We ran HSE06 on Am₂(CN₂)₃ in C2/m and found that its theoretical direct gap E_g^dir is 2.28 eV.